Simulation summary

- one scandium atom incorporated substitutionally on the silicon sublattice of TiSi2 (C54 phase) 2.8 Å below the Si/Ti-terminated (131) surface, axis convention a < b < c: r²SCAN+rVV10 on rescaled rev-vdW-DF2 geometries (remark: the same calculation in rev-vdW-DF2 missed its lab check on pure metals) substitution energy (Sc taken from solid Sc, Si returned to solid Si) 0.96 eV, segregation energy (from the like site 4.6 Å deep, negative if this site is favored) -0.10 eV
- single rhodium solute atom on a substitutional site 3.6 Å below the (100) surface of copper: rev-vdW-DF2 (remark: this method missed its lab check on pure metals) substitution energy (Rh taken from solid Rh, Cu returned to solid Cu) 0.00 eV, segregation energy (from the like site 5.4 Å deep, negative if this site is favored) 0.01 eV
- single hafnium solute atom on a substitutional site 2.5 Å below the (111) surface of molybdenum: RPBE on rescaled rev-vdW-DF2 geometries (remark: the same calculation in rev-vdW-DF2 missed its lab check on pure metals) substitution energy (Hf taken from solid Hf, Mo returned to solid Mo) 0.04 eV, segregation energy (from the like site 5.2 Å deep, negative if this site is favored) 0.11 eV
- Rh_Si in CsCl-type RuSi(110) (Ru/Si termination, site depth 2.1 Å): RPBE on rescaled rev-vdW-DF2 geometries (remark: the same calculation in rev-vdW-DF2 missed its lab check on pure metals) substitution energy (Rh taken from solid Rh, Si returned to solid Si) 1.94 eV, segregation energy (from the like site 4.2 Å deep, negative if this site is favored) -0.21 eV
- I in place of one Si atom in the top plane of the Si/Ti-terminated TiSi(210) surface, axes b < c < a, I relaxes off the site: RPBE on rescaled rev-vdW-DF2 geometries (remark: the same calculation in rev-vdW-DF2 missed its lab check on pure metals) substitution energy (I taken from gaseous HI minus ½ H2, Si returned to solid Si) -0.20 eV, segregation energy (from the like site 5.0 Å deep, negative if this site is favored) -4.61 eV